| Crystal | Space group | Method | Result |
|---|---|---|---|
| Cr3BO6 | Pnma, #62 | r²SCAN+U | rms displacement along one axis at 298 K (Cr) 0.052 Å; rms displacement along one axis at 298 K (B) 0.059 Å; rms displacement along one axis at 298 K (O) 0.062 Å |
| Cu2O3 | Fdd2, #43 | r²SCAN | rms displacement along one axis at 298 K (Cu) 0.069 Å; rms displacement along one axis at 298 K (O) 0.080 Å |
| Au3AsS3 | R3c, #161 | r²SCAN | rms displacement along one axis at 298 K (Au) 0.150 Å; rms displacement along one axis at 298 K (As) 0.128 Å; rms displacement along one axis at 298 K (S) 0.136 Å |
| V2SnCaO8 | C2/m, #12 | r²SCAN | rms displacement along one axis at 298 K (Ca) 0.111 Å; rms displacement along one axis at 298 K (Sn) 0.076 Å; rms displacement along one axis at 298 K (V) 0.079 Å; rms displacement along one axis at 298 K (O) 0.105 Å |